First-principles data

Task: estimate the DFT (r2SCAN) result for monoclinic AsRuTe (No. 14).
Answer: rms displacement at 298 K (Ru, a) 0.054 Å, rms displacement at 298 K (Ru, b) 0.053 Å, rms displacement at 298 K (Ru, c) 0.053 Å, rms displacement at 298 K (As, a) 0.062 Å, rms displacement at 298 K (As, b) 0.061 Å and rms displacement at 298 K (As, c) 0.061 Å

Task: estimate the HSE06 + spin-orbit coupling result for electrons as charge carriers in calcium ferrite-type In$_{2}$O$_{4}$Sr.
Answer: Seebeck coefficient at 600 K (doping 1e+18 per cm³) -417 μV/K, Seebeck coefficient at 600 K (doping 1e+19 per cm³) -226 μV/K and Seebeck coefficient at 600 K (doping 1e+20 per cm³) -76 μV/K

Task: estimate the r²SCAN+U result for orthorhombic lanthanum nickel oxide (La$_{4}$NiO$_{8}$) (No. 65).
Answer: nearest neighbours (Ni–O) 1.82 Å and nearest neighbours (La–O) 2.27 Å

Task: estimate the DFT (r2SCAN) result for tetragonal tantalum nitride (Ta$_{4}$N$_{5}$) (No. 87).
Answer: electron phonon coupling lambda 1.47, three lowest branches share of lambda 64 %, superconducting temperature 11 K, superconducting temperature anisotropic 12 K, superconducting temperature by McMillan's formula 11 K and superconducting temperature by Allen and Dynes formula 13 K

Q: What does PBEsol + spin-orbit coupling give for trigonal yttrium gallium iodide (YGaI) (No. 164)?
A: The resistivity at 300 K (a) is 51 μΩ cm and the resistivity at 300 K (c) is 360 μΩ cm.

Task: estimate the HSE06 + spin-orbit coupling result for CuHgInTe3 (Cm).
Answer: undoped conductivity over relaxation time (third, 300 K) 0.00099 ×10¹⁸ per Ω m s, undoped conductivity over relaxation time (third, 600 K) 0.077 ×10¹⁸ per Ω m s and undoped conductivity over relaxation time (third, 900 K) 0.40 ×10¹⁸ per Ω m s

Q: What does r²SCAN + spin-orbit coupling give for electrons as charge carriers in tetragonal mercury cadmium zinc telluride (Hg$_{2}$Cd$_{2}$ZnTe$_{5}$) (No. 119) (remark: The undoped crystal's own electrons and holes change the coefficient by 10 μV/K or more up to 10¹⁸ per cm³ at 600 K and up to 10¹⁸ at 900 K, and the second set's often at heavier doping and lower temperature too. Those values hang on the gap, and on giving electrons and holes the same relaxation time. r2SCAN usually makes a gap too narrow. HSE06 gives these bands a gap of 0.60 eV)?
A: The highest power factor over relaxation time (300 K) is 0.70 ×10¹⁰ W/(m K² s), the highest power factor over relaxation time (600 K) is 2.0 ×10¹⁰ W/(m K² s) and the highest power factor over relaxation time (900 K) is 3.8 ×10¹⁰ W/(m K² s).

Task: estimate the DFT (r2SCAN) result for monoclinic lanthanum scandium indium oxide (La$_{2}$ScInO$_{6}$) (No. 14) (temp. 600 K).
Answer: lattice thermal conductivity (a) 2.3 W/(m K), lattice thermal conductivity (b) 2.1 W/(m K) and lattice thermal conductivity (c) 2.2 W/(m K)

Q: What does DFT (r2SCAN) give for tetragonal potassium barium tantalum oxide (K$_{2}$BaTa$_{2}$O$_{7}$) (No. 139)?
A: The mean phonon frequency (K) is 136 cm-1, the mean phonon frequency (Ba) is 125 cm-1, the mean phonon frequency (Ta) is 177 cm-1 and the mean phonon frequency (O) is 408 cm-1.

Task: estimate the DFT (r2SCAN) result for cubic perovskite AgF$_{3}$Zn.
Answer: strongest infrared line 158 cm-1, strongest infrared line's intensity 427 km/mol, total infrared intensity 1059 km/mol and highest polar longitudinal frequency 528 cm-1

Task: estimate the DFT (r2SCAN) result for V3Sn (Pm-3n).
Answer: highest mode slope 1.9 cm-1/GPa, highest mode Gruneisen parameter 0.90, least Gruneisen parameter of modes from 50 cm-1 0.9 and bulk modulus 117 GPa

Task: estimate the HSE06 + spin-orbit coupling result for electrons as charge carriers in tetragonal AgCdCuSe$_{4}$Sn (No. 82).
Answer: Seebeck coefficient at 600 K (doping 1e+18 per cm³) -280 μV/K, Seebeck coefficient at 600 K (doping 1e+19 per cm³) -120 μV/K and Seebeck coefficient at 600 K (doping 1e+20 per cm³) -58 μV/K

Task: estimate the DFT (r2SCAN) result for HP-Bi2O3 (P31c) (remark: signs depend on the cell's orientation).
Answer: piezoelectric strain coefficient (d11) 9.9 pC/N, piezoelectric strain coefficient (d15) -34.6 pC/N, piezoelectric strain coefficient (d31) -8.1 pC/N and piezoelectric strain coefficient (d33) 15.3 pC/N

Q: What does r²SCAN and r²SCAN+rVV10 give for orthorhombic barium aluminum phosphide (Ba$_{3}$AlP$_{3}$) (No. 64)?
A: The electronic permittivity is 7.77, the ionic permittivity is 11.9, the refractive index is 2.79, the birefringence is 0.129, the reflectance below the gap is 0.223 and the electronic polarisability is 35.0 Å³ per formula unit.

Q: What does hybrid DFT (HSE06) give for the Si 2p3/2 core level of monoclinic O$_{2}$Si (No. 9)?
A: The binding energy from the valence band top is 99.06 eV.

Task: estimate the HSE06 + spin-orbit coupling result for electrons as charge carriers in monoclinic magnesium hafnium titanium nitride (Mg$_{2}$HfTiN$_{4}$) (No. 10).
Answer: Seebeck coefficient at 600 K (doping 1e+18 per cm³) -586 μV/K, Seebeck coefficient at 600 K (doping 1e+19 per cm³) -390 μV/K, Seebeck coefficient at 600 K (doping 1e+20 per cm³) -207 μV/K and Seebeck coefficient at 600 K (doping 1e+21 per cm³) -74 μV/K